DFT results

## wurtzite ZnO (P63mc), Co on Zn's site, charge 0, spin 3/2, about C3v symmetry, nucleus: Zn with 4 O at 1.97 to 1.98 Å, 3.21 Å from the atom with the most spin, mean of 3 alike
PBEsol on HSE06 geometries results
remark: not a gapped ground state in this method
zinc-67 nuclear quadrupole coupling constant (NQCC): 1.84 MHz
Voronoi spin population of the atom: 0.002 electrons

## GaInO4Zn (#10), Co_Ga defect, Ga and Zn ordered in rows, charge 0, spin 2, about Cs symmetry, nucleus: Zn with 4 O at 1.98 to 2.01 Å, 3.34 Å from the atom with the most spin, mean of 2 alike
DD-PBE0 on HSE06 geometries results
zinc-67 nuclear quadrupole coupling constant (NQCC): -5.68 MHz
Voronoi spin population of the atom: 0.006 electrons